{"formula": "Mg₂VBr₆", "sg": "P3̄1m", "xc": "r²SCAN", "lattice constant a [angstrom]": 6.620, "unit cell dimension c [angstrom]": 6.019}
{"formula": "SnSSe", "sg": "C2/m", "case": "2D sheet, layer number N = 1", "xc": "HSE", "ionization potential [eV]": 6.68}
{"formula": "zinc-blende AlAs", "sg": "F-43m", "case": "(110) surface, 14.1 Å film", "observed": "AlAs (F-43m): electron affinity = 3.5 eV (300 K)", "xc": "PBE+D3", "electron affinity [eV]": 4.51}
{"formula": "Au₄In₄Sn₃Sb", "sg": "Pm", "xc": "optB88-vdW", "remark": "doubtful: it includes the strain energy of another functional's geometry", "enthalpy of mixing ΔH_mix from the Amm2 end members AuInSn and AuInSb [meV atom⁻¹]": 0.891}
{"formula": "YAgIn(1 1 0) surface", "sg": "I4mm", "case": "film thickness 9.9 Å", "xc": "GGA-PBE", "surface energy per unit area [J/m2]": 0.67}
{"formula": "SrCu₂Ge₂(1 0 0) surface", "sg": "I4/mmm", "case": "film thickness 4.2 Å", "xc": "optB88-vdW", "vacuum work function [eV]": 3.77}
{"formula": "diamond cubic Si", "observed": "smallest direct gap = 3.4 eV (300 K)", "xc": "GGA-PBEsol", "calculated lowest direct band-gap energy E_dir [eV]": 2.495}
{"formula": "CuBiOTe", "sg": "P4/nmm", "xc": "GGA-PBEsol", "formation energy [eV per atom]": -0.60}
{"formula": "ZrTiSe₂S₂", "sg": "P3m1", "case": "phosphorus dopant on a sulfur site (P_S) (site 3 of 4), sublattice concentration 1/12", "xc": "PBE+D3(BJ)", "DOS within ~0.4 eV of E_F [states/eV per atom]": 0.318}
{"formula": "TiSiC₂(112̄0) surface", "sg": "R3m", "case": "film thickness 8.0 Å", "xc": "GGA-PBE", "electron affinity [eV]": 3.56}
{"formula": "IrPtO₄(1 0 0) surface", "sg": "P4̄2₁m", "case": "film thickness 6.9 Å", "xc": "GGA-PBEsol", "DOS within ~0.2 eV of E_F [states/eV per atom]": 0.817}
{"formula": "L10 FePd(1 1 0) surface", "sg": "P4/mmm", "case": "film thickness 3.8 Å", "xc": "GGA-PBE", "DOS within ~0.2 eV of E_F [states/eV per atom]": 1.078, "spin polarization near E_F [%]": -63.74, "maximum spin magnetic moment on a single atom [μB]": 3.099}
{"formula": "CdHgZnTe₃", "sg": "Imm2", "case": "neutral interstitial tellurium (Teᵢ), 30-atom supercell, referenced to the pure elements", "xc": "PET-OMAD-S (machine-learned potential)", "energy of formation [eV]": 1.61}
{"formula": "HfZrMo2Si2", "sg": "Pmc21", "case": "neutral O interstitial, 24-atom cell, from the pure elements", "xc": "LAK", "remark": "doubtful: it includes the strain energy of another functional's geometry", "energy of formation [eV]": -2.35}
{"formula": "HfZrAl₆", "sg": "Cmcm", "xc": "r²SCAN", "DOS within ~0.4 eV of E_F [states/eV per atom]": 0.272, "enthalpy of mixing ΔH_mix from the Fmmm end members ZrAl₃ and HfAl₃ [meV atom⁻¹]": 0.320}
{"formula": "TaV₄", "case": "(110) surface slab, slab thickness ca. 8 Å, Miller indices {321} in the underlying cubic lattice, Nb substitution at the outermost V positions", "xc": "GGA-PBEsol", "calculated energy band gap [eV]": 0.00}
{"formula": "MnCoB4", "sg": "Pmm2", "xc": "MACE-MPA-0 (machine-learned potential)", "remark": "doubtful: it relaxed to a cell whose proportions differ from the given one's by over 8%", "volume per atom [Å³ per atom]": 7.6}
{"formula": "TiBi₂AlO₆", "sg": "R3̄", "xc": "LDA", "calculated energy band gap [eV]": 0.00}
{"formula": "CoNiCu2", "sg": "Pmmm", "xc": "MACE-MPA-0 (machine-learned potential)", "formation energy [eV per atom]": 0.12}
{"formula": "In3P2As", "sg": "P3m1", "xc": "r²SCAN", "volume per atom [Å³ per atom]": 26.6}
{"formula": "CoCuSn₂", "sg": "P3̄m1", "xc": "GGA-PBEsol", "elastic tensor component C13 [GPa]": 82.72, "elastic tensor component C33 [GPa]": 190.5, "elastic tensor component C44 [GPa]": 70.66, "Poisson's ratio (Hill)": 0.320, "v_L (polycrystal) [km s⁻¹]": 4.548, "transverse wave speed c_T in a polycrystalline solid [km s⁻¹]": 2.341}
{"formula": "HfZrO₄", "case": "(010) surface slab, ~10 Å thick, indexed on the ordered crystal's axes, outermost O replaced by S", "xc": "GGA-PBEsol", "electron affinity [eV]": 4.64}
{"formula": "SrCeO₃(112̄0) surface", "sg": "P3m1", "case": "film thickness 3.8 Å", "xc": "SevenNet-0 (machine-learned potential)", "surface energy per unit area [J/m2]": 0.67}
{"formula": "AlIn₅P₅As", "sg": "P1", "xc": "GGA-PBE", "D_calc [g cm⁻³]": 4.446, "average nearest-neighbor distance ⟨d_NN⟩ [angstrom]": 2.503, "lattice constant a [angstrom]": 7.227, "lattice parameter b [angstrom]": 7.227, "unit cell dimension c [angstrom]": 8.018, "In–neighbour distance averaged over the 4 closest atoms [angstrom]": 2.590}